DFT results

amorphous SiO$_{2}$ with 4.1 OH/nm², reaction O-H* + Ti(NMe2)4 → O-Ti(NMe2)3* + HNMe2 (Ti(NMe2)4 = tetrakis(dimethylamido)titanium), 1.45 nm² of surface per supercell | HSE06-D3(BJ)//r2SCAN+rVV10 (remark: r2SCAN+rVV10 missed its lab check on barriers; a higher saddle may lie on the way; an unconfirmed saddle; one patch of a glass that a learned potential made; the saddle may be that of another motion; the slab has a lower form) | transition-state energy (relative to the separated reactants) -1.33 eV | largest barrier from a minimum on the path itself 0.04 eV
amorphous HfO2 with 6.7 OH per nm², reaction O-H* + HfCl4 → O-HfCl3* + HCl at a full inhibitor layer of acetylacetone (enol) (bound by Hacac + OH* → C5H7O2* + H2O; 3.3 per nm²), 1.19 nm² cell | r2SCAN+rVV10 (remark: not checked against measurements; one patch of a glass that a learned potential made; the top may be a constrained point on the way into the layer) | transition-state energy (relative to the separated reactants) 0.00 eV | shift of the transition-state energy by the inhibitor (inhibited less uninhibited surface, each at its best site) 1.65 eV
amorphous Al$_{2}$O$_{3}$ with 7.2 OH/nm², reaction [C2H3O2]* + Mo(cht)(CO)3 → [C2H3O2]Mo(cht)(CO)2* + CO (Mo(cht)(CO)3 = tricarbonyl(cycloheptatriene)molybdenum) at a full inhibitor layer of acetic acid (bound by AcOH + OH* → C2H3O2* + H2O; 5.4 per nm²), 1.11 nm² of surface per supercell | r2SCAN+rVV10 (remark: not checked against measurements; an unconfirmed saddle; one patch of a glass that a learned potential made; the reference layer relaxed to a lower form; the slab has a lower form) | transition-state energy (relative to the separated reactants) 0.99 eV | activation barrier (from the adsorbed state) 1.73 eV
clean (0001) surface of ruthenium, reaction HfI4 → HfI3* + I* at a full inhibitor layer of aniline (bound by aniline → C6H6N* + ½ H2; 1.9 per nm²), 1.57 nm² of surface per supercell | r2SCAN+rVV10 (remark: not checked against measurements; an unconfirmed saddle; the inhibitors move aside, over an unknown barrier) | transition-state energy (relative to the separated reactants) -4.04 eV | shift of the transition-state energy by the inhibitor (inhibited less uninhibited surface, each at its best site) 1.53 eV